- Nb3Si5C8 (P3m1), at 9 GPa: r²SCAN cell length a 3.140 Å, lattice constant c 21.30 Å, ρ_calc 4.703 g cm⁻³, average nearest-neighbor distance ⟨d_NN⟩ 1.911 Å, shortest Si nearest-neighbour distance 1.853 Å, maximum distance from Si to its first-shell neighbors 1.922 Å
- SbAgSe2 (R-3m): SevenNet-0 (machine-learned potential) formation energy per atom -0.2 eV atom⁻¹; vs experimental value: SbAgSe2 (Fm-3m): formation enthalpy = -91 kJ/mol, or -0.236 eV/atom (298 K, EMF)
- MgLi2SiTe4 (I-42m): PET-MAD-S 1.6 (machine-learned potential) G_H 12.84 GPa, VRH-averaged elastic modulus E 33.48 GPa, single-crystal elastic constant C11 41.75 GPa, single-crystal elastic constant C12 26.97 GPa, single-crystal elastic constant C13 20.60 GPa, single-crystal elastic constant C33 37.13 GPa
- K2Li2HfS4 (C2/m): DD-RSH-CAM calculated band gap 3.2 eV